Within r2SCAN, 6H-SiC(000-1) with an YB2 overlayer is found to have an interfacial energy γ of 1.45 J m-2.
Within HSE06, sevenfold CoSi2(001)/Si(001) interface with S substituted for Si (impurity sheet density 1.69×10¹⁴ cm⁻²) (remark: another sort of site lies lower; a lone dopant may differ; an idealized interface; the same calculation in r2SCAN failed its lab check) is found to have an electron barrier height of 0.50 eV and a Schottky barrier height to p-type material, φ_Bp of 0.65 eV.
Within r2SCAN+rVV10, Pn-3m SiC2N4(100), distorted by relaxation, on Im-3m Fe(100) (remark: this method missed its lab check) is found to have a bulk ε_∞ of the film material along the surface normal of 2.49.
Within r2SCAN, crystalline Hf3MoC4 on amorphous HfO2 with 7 O/nm² between them (remark: a learned potential made the glass; this method failed its lab check) is found to have an effective work function of 3.775 eV.
Within HSE06 + spin-orbit coupling, Al0.9375Ga0.0625N/Al0.5Ga0.5N on AlN(0001) (remark: this method failed a lab check: barrier for holes) is found to have a valence band offset (Al0.9375Ga0.0625N relative to Al0.5Ga0.5N) of -0.426 eV.
Within r2SCAN+rVV10, F-43m InP(110) deposited on F-43m InAs(110) is found to have a valence band offset (InP relative to InAs) of -0.37 eV.
Within r2SCAN, CdSe(0001) with a ZrB12 overlayer is found to have an interfacial energy γ of 1.31 J m-2.
Within HSE06 + spin-orbit coupling, In0.4375Al0.5625P/AlAs0.9375Sb0.0625 on GaAs(001) is found to have a valence band offset (In0.4375Al0.5625P relative to AlAs0.9375Sb0.0625) of -0.430 eV and a calculated E_g(AlAs0.9375Sb0.0625) of 1.778 eV.
Within r2SCAN with HSE06 band edges, 3C-SiC(110) with a V2H overlayer (remark: this method failed its lab check) is found to have a φ_Bn of 0.35 eV and a φ_Bp of 1.87 eV.
Cmcm ZrSi(111)/P3_121 Se(10-10) was studied in r2SCAN+rVV10, where its shortest interatomic distance across the interface equals 2.27 Å and its interfacial dipole energy equals -0.97 eV.
3C-SiC(001) with a LaPt5 overlayer was studied in r2SCAN, where its interfacial energy γ equals 0.77 J m-2.
a-SiO2/largely crystalline HfO2 with a dipole layer of mixed oxide, 75% Sc plus 25% Zr was studied in r2SCAN with HSE06's opening (remark: a learned potential made the glass), where its calculated energy gap of the slab equals 5.068 eV.
Within r2SCAN, Co-for-Ti substitution at the TiSi2(111)/Si(001) interface, TiSi2 in the C54 phase (impurity sheet density 1.12×10¹⁴ cm⁻²) (remark: an idealized interface; this method failed its lab check) is found to have a segregation energy referenced to the C54-TiSi2 interior (negative favours the interface) of -1.46 eV and an electron barrier change due to interface doping, Φ_Bn(doped) − Φ_Bn(clean) of 0.14 eV.
Pmc2_1 AlInN2(010) [wurtzite (10-10)]/P4_2/mnm GeO2(110) was studied in r2SCAN+rVV10, where its work of separation W_sep equals 0.88 J m-2, its shortest interatomic distance across the interface equals 2.13 Å and its interfacial dipole energy equals -1.47 eV.
Within r2SCAN+rVV10, Pnma BaCO3(100) on P-3m1 La2O3(0001) is found to have a work of separation W_sep of 0.76 J m-2, a shortest interatomic distance across the interface of 2.60 Å and an interfacial dipole energy of -0.65 eV.
P6/mmm YB2(10-11)/R-3 TiNb3O6(11-20) was studied in r2SCAN+rVV10 with HSE06 band edges (remark: this method failed a lab check: a barrier's change between two metals on one substrate), where its φ_Bn equals 0.40 eV and its φ_Bp equals 0.95 eV.
Sn(100) bonded to SrF2(111) (fluorite type) was studied in r2SCAN+rVV10 (remark: this method failed a lab check: a work of adhesion's change between two substrates), where its work of separation W_sep equals 0.31 J m-2, its W_adh (upper limit 2 × metal surface energy) equals 0.31 J m-2 and its contact angle equals 119 degrees.
the junction between GaAs and In0.0625Al0.1875Ga0.75As, strained to GaAs (001) was studied in HSE06 + spin-orbit coupling, where its conduction band offset (In0.0625Al0.1875Ga0.75As relative to GaAs) equals 0.075 eV, its valence band offset (GaAs relative to In0.0625Al0.1875Ga0.75As) equals 0.077 eV, its calculated E_g(GaAs) equals 1.304 eV and its calculated E_g(In0.0625Al0.1875Ga0.75As) equals 1.456 eV.
Within r2SCAN, largely disordered Al3Mg on amorphous ZrO2 with 7 O/nm² between them (remark: a learned potential made the glass; this method failed its lab check) is found to have an effective work function of 3.292 eV.
Within r2SCAN+rVV10, Pm-3m Sr3SnO(110) on Pm-3m TmMg(110) is found to have a work of separation W_sep of 0.89 J m-2, a shortest interatomic distance across the interface of 3.24 Å and a work function difference (Sr3SnO minus TmMg) of -1.90 eV.
Within r2SCAN, α-Ga2O3(0001) with a Ru2B3 overlayer is found to have an interfacial energy γ of -0.55 J m-2.
Within r2SCAN, Ge(110) with a NbS overlayer is found to have an interfacial energy γ of 0.38 J m-2.
Within r2SCAN+rVV10, R-3m CaGa2As2(10-14)/P4mm BaTiO3(100) is found to have a work of separation W_sep of 1.24 J m-2, a shortest interatomic distance across the interface of 2.14 Å and an interfacial dipole energy of -0.17 eV.
P6_3/mmc AgCoO2(0001) deposited on R-3 CaPtF6(01-12) was studied in r2SCAN+rVV10 with HSE06 band edges, where its valence band offset (AgCoO2 relative to CaPtF6) equals 2.36 eV and its conduction band offset (AgCoO2 relative to CaPtF6) equals 0.50 eV.
Fm-3m TbTe(100) on Pnma Ni2Si(001) was studied in r2SCAN+rVV10, where its work of separation W_sep equals 1.93 J m-2, its shortest interatomic distance across the interface equals 2.57 Å and its work function difference (TbTe minus Ni2Si) equals -1.29 eV.
Within r2SCAN+rVV10 with HSE06 band edges, I-42d CuAlSe2(101) on I-42d ZnGeAs2(101), fit 2 (remark: this method missed its lab check) is found to have a valence band offset (CuAlSe2 relative to ZnGeAs2) of -1.23 eV and a conduction band offset (CuAlSe2 relative to ZnGeAs2) of 0.06 eV.
the Sb(01-12)–monolayer Sb2Te3 interface was studied in r2SCAN+rVV10, where its unrelaxed work of separation W_sep equals 0.364 J m-2, its work function Φ of the contact equals 4.228 eV and its vacuum level with the sheet relative to that without it equals 0.066 eV.
Pd(001) bonded to LiTaO3(10−10) (lithium niobate type) was studied in r2SCAN+rVV10, where its metal–substrate distance equals 1.41 Å.
Within r2SCAN with HSE06's opening, a-SiO2/largely crystalline HfO2 with a dipole layer of mixed oxide, 75% La plus 25% Zr (remark: a learned potential made the glass) is found to have a calculated energy gap of the slab of 4.974 eV.
Cmc2_1 BaZnF4(010)/Pbcn MgTe2O5(001) was studied in r2SCAN+rVV10, where its work of separation W_sep equals 0.30 J m-2, its shortest interatomic distance across the interface equals 2.55 Å and its interfacial dipole energy equals 0.23 eV.
Within r2SCAN+rVV10 with HSE06 band edges, Fm-3m Co2MnSi(110)/R-3m NaHF2(01-12) (remark: this method failed a lab check: a barrier's change between two metals on one substrate) is found to have a φ_Bn of 3.49 eV and a φ_Bp of 5.92 eV.
the junction between β-AlIn0.5Ga0.5O3 and β-Al1.5In0.5O3, strained to β-Al1.5In0.5O3 (001) was studied in a dielectric-dependent hybrid + spin-orbit coupling, where its conduction band offset (β-Al1.5In0.5O3 relative to β-AlIn0.5Ga0.5O3) equals 0.654 eV, its calculated E_g(β-AlIn0.5Ga0.5O3) equals 5.141 eV and its calculated E_g(β-Al1.5In0.5O3) equals 6.105 eV.